[r2SCAN] Y2SnC (space group R-3m): colour CIELAB (L*) = 75, colour CIELAB (a*) = -2, colour CIELAB (b*) = 6, colour CIELAB (C*) = 6
[r2SCAN] Zn7Au4Ca3 (space group C2/m, no. 12): colour CIELAB (L*) = 88, colour CIELAB (a*) = -1, colour CIELAB (b*) = 5, colour CIELAB (C*) = 5
[r2SCAN] ZnMgLa (space group P-6m2, no. 187): colour CIELAB (L*) = 86, colour CIELAB (a*) = -5, colour CIELAB (b*) = 8, colour CIELAB (C*) = 9
[r2SCAN+rVV10] NiCoS4 (space group P2/m): colour CIELAB (L*) = 78, colour CIELAB (a*) = -2, colour CIELAB (b*) = 3, colour CIELAB (C*) = 3
[r2SCAN] PtCo4Zr (space group F-43m, no. 216): colour CIELAB (L*) = 77, colour CIELAB (a*) = 2, colour CIELAB (b*) = -3, colour CIELAB (C*) = 3
[r2SCAN] In5Y2Ge (space group Pmmm, no. 47): colour CIELAB (L*) = 87, colour CIELAB (a*) = -1, colour CIELAB (b*) = 0.00, colour CIELAB (C*) = 1
[r2SCAN] GaCu4Sr2Ge3 (space group P-4m2, no. 115): colour CIELAB (L*) = 82, colour CIELAB (a*) = -4, colour CIELAB (b*) = 28, colour CIELAB (C*) = 28
[r2SCAN] MgPd2Al2 (space group P-3m1): colour CIELAB (L*) = 77, colour CIELAB (a*) = 13, colour CIELAB (b*) = 8, colour CIELAB (C*) = 15
[r2SCAN] ZnAgCa2N (space group P21/m, no. 11): colour CIELAB (L*) = 74, colour CIELAB (a*) = -2, colour CIELAB (b*) = 7, colour CIELAB (C*) = 7
[r2SCAN] beta-LiAl (space group Fd-3m): colour CIELAB (L*) = 84, colour CIELAB (a*) = 2, colour CIELAB (b*) = -4, colour CIELAB (C*) = 5
[r2SCAN] Al11Ga3 (space group Immm, no. 71): colour CIELAB (L*) = 94, colour CIELAB (a*) = -1, colour CIELAB (b*) = -1, colour CIELAB (C*) = 1
[r2SCAN] Ir3Ga4 (space group R-3m): colour CIELAB (L*) = 76, colour CIELAB (a*) = -3, colour CIELAB (b*) = 2, colour CIELAB (C*) = 4
[r2SCAN] ZrHfCSb (space group P-6m2, no. 187): colour CIELAB (L*) = 77, colour CIELAB (a*) = 5, colour CIELAB (b*) = 8, colour CIELAB (C*) = 10
[r2SCAN+rVV10] Bi2Ag2La (space group Cmcm, no. 63): colour CIELAB (L*) = 76, colour CIELAB (a*) = 1, colour CIELAB (b*) = -2, colour CIELAB (C*) = 2
[r2SCAN] Ir2La2Ge (space group C2/c, no. 15): colour CIELAB (L*) = 74, colour CIELAB (a*) = 2, colour CIELAB (b*) = 1, colour CIELAB (C*) = 2
[r2SCAN] Rh7Y3Si4 (space group C2/m, no. 12): colour CIELAB (L*) = 79, colour CIELAB (a*) = 0.00, colour CIELAB (b*) = 1, colour CIELAB (C*) = 1